DFT results

According to r2SCAN with HSE06 band edges, Nb on Al's site in Ga7AlAs8 (space group F-43m) (an ordered alloy) (remark: spin-orbit coupling matters here, and is left out; less sure for a partly filled d or f shell) has a transition level above valence band (+1/0) of 0.35 eV and a transition level below conduction band (+1/0) of 1.13 eV.
According to HSE, Ta on Ge's site in Ge4SeS3 (space group P-1) (an ordered alloy, on the 2i site with 3 S neighbours at a mean 2.44 Å) (remark: spin-orbit coupling matters here, and is left out; less sure for a partly filled d or f shell) has a transition level above valence band (+2/+1) of 0.36 eV, a transition level below conduction band (+2/+1) of 1.27 eV, a transition level above valence band (+1/0) of 0.74 eV, a transition level below conduction band (+1/0) of 0.89 eV, a transition level above valence band (0/-1) of 1.16 eV and a transition level below conduction band (0/-1) of 0.48 eV.
According to DD-RSH-CAM, Ce on the Al site in Al7BN8 (space group No. 8) (an ordered alloy, on the 4b site with 4 N neighbours at a mean 1.90 Å) (remark: less sure for a partly filled d or f shell; not checked against measurements) has a transition level above valence band (+2/+1) of 0.77 eV, a transition level below conduction band (+2/+1) of 5.13 eV, a transition level above valence band (+1/0) of 3.27 eV and a transition level below conduction band (+1/0) of 2.62 eV.
According to DD-RSH-CAM + a hydrogenic model with r2SCAN's band mass, Ga on the Zn site in ordered Mg0.5Zn0.5O (space group No. 26) (an ordered alloy) (remark: the host's gap may be too wide; this method missed its lab check) has a transition level above valence band (+1/0) of 5.65 eV and a transition level below conduction band (+1/0) of 0.08 eV.
At the HSE level, Ga on the Al site complexed with Si on the Al site in θ-Al2O3 (in its lowest form at each charge) (remark: not checked against measurements) shows a transition level above valence band (+1/-1) of 5.81 eV, a pressure coefficient of the transition level's height above the valence band (+1/-1) of 18 meV/GPa and a pressure coefficient of the transition level's depth below the conduction band (+1/-1) of 27 meV/GPa.
At the DD-RSH-CAM level, Sr on the Ti site in tetragonal perovskite O3PbTi shows a transition level above valence band (0/-2) of 0.61 eV and a transition level below conduction band (0/-2) of 3.25 eV.
According to DD-r2SCAN, substitutional Au complexed with an O interstitial in c-Si (in its lowest form at each charge) has a transition level above valence band (0/-1) of 0.72 eV, a pressure coefficient of the transition level's height above the valence band (0/-1) of -3 meV/GPa and a pressure coefficient of the transition level's depth below the conduction band (0/-1) of -14 meV/GPa.
According to HSE, B on Si's site next to P on Si's site in alpha-quartz SiO2 (space group P3221) (net spin 1 μB at charge +1 and 0 μB at charge 0, in a metastable form at charge 0) has a transition level above valence band (+1/0) of 0.79 eV and a transition level below conduction band (+1/0) of 7.04 eV.
According to HSE, Cr on W's site in free-standing monolayer WSSe (Janus 2H) (remark: such values missed their lab check) has a transition level above valence band (-1/-2) of 2.66 eV, a transition level below conduction band (-1/-2) of -0.42 eV and a transition level relative to the vacuum level (-1/-2) of -3.16 eV.
According to HSE, B on the Si site complexed with antisite C on the Si sublattice in 3C-CSi (in its lowest form at each charge) (remark: the pair may not be bound; not checked against measurements) has a transition level above valence band (0/-1) of 0.91 eV, a pressure coefficient of the transition level's height above the valence band (0/-1) of -15 meV/GPa and a pressure coefficient of the transition level's depth below the conduction band (0/-1) of 13 meV/GPa.
According to HSE, P on Ge's site next to a vacancy of Ge in zinc-blende SiGe (space group F-43m) (an ordered alloy, net spin 1 μB at charge 0 and 0 μB at charge -1) (remark: the same atoms are lower as another defect; it has rearranged away from the named sites) has a transition level above valence band (0/-1) of 0.52 eV and a transition level below conduction band (0/-1) of 0.57 eV.
According to HISS, S on the O site complexed with an O vacancy defect in β-Ga2O3 (space group No. 12) (on the O site with 3 Ga neighbours at a mean 1.91 Å and the O site with 3 Ga neighbours at a mean 1.87 Å, net spin 1 μB at charge +1 and 0 μB at charge 0, in a metastable form at charge +1) (remark: one charge is never the lowest (negative U); this method missed its lab check) has a transition level above valence band (+1/0) of 2.67 eV and a transition level below conduction band (+1/0) of 2.72 eV.